DFT results

monoclinic HfO2(-111) hydroxylated to 2.3 bridged and 2.3 terminal OH groups/nm², C atom (bonded to H, 2 C and Zr; one of 5 alike) of intact adsorbed ZrCp(NMe2)3, 0.76 nm⁻² coverage by r2SCAN ΔSCF on r2SCAN+rVV10 geometries (remark: not checked against measurements) → core-level C 1s binding-energy shift (relative to C bonded to H, 2 C and Zr in gaseous ZrCp(NMe2)3) 0.17 eV, initial-state part of the C 1s shift (relative to C bonded to H, 2 C and Zr in gaseous ZrCp(NMe2)3) 0.99 eV, final-state (screening) part of the C 1s shift (relative to C bonded to H, 2 C and Zr in gaseous ZrCp(NMe2)3) -0.82 eV
am-SiO2 with a surface OH concentration of 4.1 per nm², C atom (in C2H5; bonded to 3 H and C) of reacted AlEt3 (split into C4H10Al (on O) and C2H5 (on Si)), 0.69 nm⁻² coverage by r2SCAN ΔSCF on r2SCAN+rVV10 geometries (remark: not checked against measurements; one small patch, and a learned potential made the glass; the surface is metastable, as it has a lower form; other products may be lower) → core-level C 1s binding-energy shift (relative to C bonded to 3 H and C in gaseous AlEt3) -0.56 eV, initial-state part of the C 1s shift (relative to C bonded to 3 H and C in gaseous AlEt3) 0.42 eV, final-state (screening) part of the C 1s shift (relative to C bonded to 3 H and C in gaseous AlEt3) -0.98 eV
am-Al2O3 with a surface OH concentration of 7.2 per nm², C atom (in CH3O3S; bonded to 3 H and S) of reacted MeSO3H (split into CH3O3S (on Al) and H (on O)), 0.90 nm⁻² coverage by HSE06 ΔSCF on r2SCAN+rVV10 geometries (remark: not checked against measurements; one small patch, and a learned potential made the glass; the surface is metastable, as it has a lower form; other products may be lower) → core-level C 1s binding-energy shift (relative to C bonded to 3 H and S in gaseous MeSO3H) -0.74 eV
β-Si3N4, nearest-neighbor Va_N–C_N pair, charge +2, on the N site with 3 Si at 1.73 Å and the N site with 3 Si at 1.73 to 1.74 Å, atom: C with 3 Si at 1.68 to 1.78 Å, part of the defect by PBEsol ΔSCF on r2SCAN geometries (remark: such values missed their lab check) → core-level C 1s binding-energy shift (relative to C on Si's site at charge 0) -6.20 eV